Computed values

BaGa₂GeO₆ (R-3)
functional: DFT (PBEsol)
B0: 112 GPa

BaCaSc₄O₈ (F-43m)
functional: SevenNet-0 (machine-learned potential)
B0: 123 GPa